Computed values

Formula	System	Theory	Remark	Relative potential energy (reference: substrate at rest, projectile far from the surface) [eV]
bare MgO(100) slab	one impact of a neutral 25 eV Ar atom, incident along the normal, aimed at a point 0.1 Å from the middle of the widest gap between the top atoms, on a line that passes 1.40 Å from O at the top and 1.45 Å from Mg at the top, slab at 0 K, at the moment of the greatest force on the projectile	r2SCAN+rVV10 on r2SCAN geometries	not checked against measurements; one trajectory, not a mean	11.45
clean Si(100)-p(2×2) asymmetric-dimer surface after addition of 13.5 F/nm²	one impact of a neutral 25 eV Xe atom, normally incident, aim offset 0.1 Å from the highest Si atom, line passing F (0.8 Å above the top) at 1.30 Å and F (0.6 Å above the top) at 1.50 Å, slab 0 K, at peak projectile force	r2SCAN	not checked against measurements; one trajectory, not a mean	8.97
β-Si3N4(0001) with 6.0 Si-H and 6.0 NH per nm²	one impact of a neutral 50 eV Ar atom, incident along the normal, on a line that passes 0.10 Å from H 0.6 Å above the top and 0.53 Å from N 0.2 Å below the top, slab at 0 K, at the moment of the greatest force on the projectile	r2SCAN	not checked against measurements; one trajectory, not a mean	11.40
restructured form of amorphous SiO$_{2}$ with F	one impact of a neutral 25 eV Xe atom, incidence along the surface normal, lateral distance 0.56 Å to the F atom 1.4 Å below the top and 0.92 Å to the Si atom 2.3 Å below the top, slab temperature 0 K, at peak projectile force	PBEsol on r2SCAN geometries	not checked against measurements; one trajectory, not a mean; a learned potential made the glass	4.08
bare W(100) slab	one impact of a neutral 25 eV He atom, at normal incidence, lateral offsets 0.55 Å from W at the top and 1.49 Å from W 1.5 Å down from the top, surface at 0 K, at F$_{max}$ on the projectile	r2SCAN	not checked against measurements; one trajectory, not a mean	18.53
single free-standing layer of hexagonal BN	one impact of a neutral 15 eV Ar atom, incident along the normal, on a line that passes 0.71 Å from B at the top and 0.73 Å from N at the top, slab at 0 K, at the moment of the greatest force on the projectile	PBEsol on r2SCAN geometries	not checked against measurements; one trajectory, not a mean	6.77
single layer of WSe$_{2}$	one impact of a neutral 25 eV Xe atom, incident along the normal, aimed at a point 0.1 Å from the highest W atom, on a line that passes 1.84 Å from Se at the top and 1.87 Å from Se at the top, slab at 0 K, at the moment of the greatest force on the projectile	r2SCAN+rVV10 on r2SCAN geometries	not checked against measurements; one trajectory, not a mean	14.46
fluorinated monoclinic HfO$_{2}$(-111) at a coverage of 18.3 F nm⁻²	one impact of a neutral 50 eV Xe atom, normal incidence, aimed 0.1 Å from the highest Hf atom, on a line passing 0.54 Å from an F 1.8 Å above the top and 0.10 Å from an Hf at the top, slab at 0 K, at the moment of greatest force on the projectile	r2SCAN	not checked against measurements; one trajectory, not a mean	19.37
bare TiN(100) slab	one impact of a neutral 5 eV H atom, incident along the normal, aimed at a point 0.1 Å from the highest Ti atom, on a line that passes 0.10 Å from Ti 0.2 Å below the top and 0.10 Å from N 2.2 Å below the top, slab at 0 K, at the moment of the greatest force on the projectile	PBEsol on r2SCAN geometries	not checked against measurements; one trajectory, not a mean; leaves out the loss to the electrons, which may be larger	4.90